Computed values

Within DFT-r2SCAN, Zn9Ca3Ge2 (space group Immm) is found to have a colour CIELAB (L*) of 85, a colour CIELAB (a*) of -2, a colour CIELAB (b*) of 5 and a colour CIELAB (C*) of 5.
Within r²SCAN+U, V4Cr2O13 (space group P2_1/c) is found to have an elastic constant (C11) of 92.4 GPa, an elastic constant (C12) of 38.6 GPa, an elastic constant (C13) of 15.9 GPa, an elastic constant (C22) of 119 GPa, an elastic constant (C23) of 38.8 GPa and an elastic constant (C33) of 118 GPa.
VFePd4 (space group P4/mmm) was studied in DFT-r2SCAN, where its electrons per atom (filled shells, V 3d) equals 3.7, its band centre from the Fermi level (filled shells, V 3d) equals -1.83 eV, its electrons per atom (filled shells, Fe 3d) equals 6.4, its band centre from the Fermi level (filled shells, Fe 3d) equals -3.49 eV, its electrons per atom (filled shells, Pd 4d) equals 9.3 and its band centre from the Fermi level (filled shells, Pd 4d) equals -3.15 eV.
Within r²SCAN+rVV10, Ga2Na2GeSe6 (space group Fdd2) is found to have an electrons per atom (filled shells, Ga 4s) of 1.0, a band centre from the valence band top (filled shells, Ga 4s) of -6.74 eV, an electrons per atom (filled shells, Ga 4p) of 1.8, an electrons per atom (filled shells, Ge 4s) of 1.3, a band centre from the valence band top (filled shells, Ge 4s) of -9.30 eV and an electrons per atom (filled shells, Ge 4p) of 2.2.
Within DFT-r2SCAN, CrCuSrSe3 (space group P2_1/m) is found to have an electron density of states mass of 5.2 m_e, an effective density of conduction states at 300 K of 3e+20 per cm³, a distance to the next conduction band of its spin of 0.00 eV, a hole mass of 0.90 m_e, a hole density of states mass of 2.3 m_e and an effective density of valence states at 300 K of 8.7e+19 per cm³.
Within r²SCAN+rVV10, Rb3YSc2Te6 (space group C2/m) is found to have an electrons per atom (filled shells, Te 5p) of 4.9 and a band centre from the valence band top (filled shells, Te 5p) of -1.91 eV.
The 119Sn Mössbauer parameters of Sn3CuSr (space group Cmcm) was studied in DFT-r2SCAN, where its mean isomer shift against CaSnO3 or SnO2 equals 2.05 mm/s.
Within r²SCAN+rVV10, C2O2Cl4 (space group P2_1/c) is found to have an energy of formation of -0.62 eV/atom.
Within DFT-r2SCAN, IrTl2LiO6 (space group C2/m) is found to have a site moments (Ir) of 0.80 μB.
Within r²SCAN shifted to the HSE06 gap, Sr2Cs3F7 (space group I4/mmm) is found to have an onset of direct absorption at 1 per μm of 8.03 eV, a computed onset above band gap of 0.15 eV, an onset of direct absorption at 10 per μm of 9.27 eV, a direct absorption at 589 nm of 0.00 per μm and an efficiency of an ideal solar cell 0.5 μm thick by direct absorption of 0.0 %.
Within DFT-r2SCAN, GaAg2TlF6 (space group R-3) is found to have a mean electron mass of 0.81 m_e.
Sn4Rh2La3 (space group C2/m) was studied in DFT-r2SCAN, where its absorption of a small sphere in water (400 to 700 nm) equals 16 μm²/μm³ and its absorption of a small sphere in water (700 to 1350 nm) equals 5.9 μm²/μm³.
V2Se3 (space group C2/m) was studied in r²SCAN+rVV10, where its electrons per atom (filled shells, V 3d) equals 3.9, its band centre from the valence band top (filled shells, V 3d) equals -1.90 eV, its electrons per atom (filled shells, Se 4p) equals 4.4 and its band centre from the valence band top (filled shells, Se 4p) equals -3.23 eV.
HoPmO2Te (space group P2_1/m) was studied in DFT-r2SCAN, where its hole mass (along b) equals 0.23 m_e, its hole mass (at 7° from [101]) equals 2.2 m_e and its hole mass (at 15° from [10−1]) equals 11 m_e.
RuCrCa2O6 (space group P2_1/c) was studied in r²SCAN+U, where its electron density of states mass equals 2.8 m_e, its effective density of conduction states at 300 K equals 1.2e+20 per cm³, its distance to the next conduction band of its spin equals 0.00 eV, its distance to the conduction bottom of the other spin equals 1.32 eV, its hole mass equals 4.3 m_e and its hole density of states mass equals 7.4 m_e.
Within DFT-r2SCAN, Pt2V4CN (space group P-3m1) is found to have an energy of formation of -0.79 eV/atom.
GaAg2Se3 (space group Cc) was studied in r²SCAN+rVV10, where its states at the Fermi level equals 0.57 per eV per atom.
RuZrSi (space group P-62m) was studied in DFT-r2SCAN, where its plasma frequency equals 4.06 eV, its rms Fermi velocity equals 4.92 ×10⁵ m/s, its resistivity times mean free path equals 15.4 ×10⁻¹⁶ Ω m², its lowest plasma frequency equals 2.12 eV, its highest plasma frequency equals 6.36 eV and its resistivity times mean free path along best axis equals 6.75 ×10⁻¹⁶ Ω m².
LiPN2 (space group I-42d) was studied in DFT-r2SCAN, where its electron mass (in the ab plane) equals 0.50 m_e and its electron mass (along c) equals 0.37 m_e.
Within DFT-r2SCAN, AgF (space group Pm-3m) is found to have a computed band gap of 0.00 eV. In experiments on AgF (rocksalt, Fm-3m), the band gap is 2.8 eV (indirect).
KHTeO3 (space group P-1) was studied in DFT-r2SCAN, where its volume equals 16.7 Å³/atom.
RaMoN3 (space group C2/m) was studied in DFT-r2SCAN, where its r2SCAN gap without the coupling equals 0.75 eV.
Within DFT-r2SCAN, RhCr3B3 (space group Cmcm) is found to have an energy of formation of -0.28 eV/atom.
Zn5Cu4Ni (space group P4/mmm) was studied in DFT-r2SCAN, where its states at the Fermi level equals 0.31 per eV per atom.
Within DFT-r2SCAN, Ti2Se3 (space group Cc) is found to have a mean Bader charge (Ti) of 1.60 e and a mean Bader charge (Se) of -1.06 e.
Al3AuSc4 (space group P4/mmm) was studied in DFT-r2SCAN, where its colour CIELAB (L*) equals 79, its colour CIELAB (a*) equals 0.00, its colour CIELAB (b*) equals 3 and its colour CIELAB (C*) equals 3.
Sn2LaCa3 (space group Pmc2_1) was studied in DFT-r2SCAN, where its mean Bader charge (Ca) equals 1.29 e, its mean Bader charge (La) equals 1.19 e and its mean Bader charge (Sn) equals -2.53 e.
MnH2Se2 (space group C2/m) was studied in r²SCAN+rVV10, where its permittivity at 633 nm (ε1) equals 3.7 and its permittivity at 633 nm (ε2) equals 8.1.
Within r²SCAN+U, Ta2TiO6 (space group C2/m) is found to have a resistivity times mean free path along worst axis of 89.8 ×10⁻¹⁶ Ω m².
Within DFT-r2SCAN, Cu12PtPd3 (space group P4/mmm) is found to have a reflectance (450 nm) of 55 %, a reflectance (550 nm) of 62 %, a reflectance (633 nm) of 67 % and a reflectance (650 nm) of 67 %.
ErHP4O12 (space group P2_1/c) was studied in DFT-HSE06 (remark: 4f levels left out), where its computed band gap equals 7.72 eV.
Ti2Sc2C3 (space group C2/m) was studied in DFT-r2SCAN, where its bulk modulus equals 151 GPa.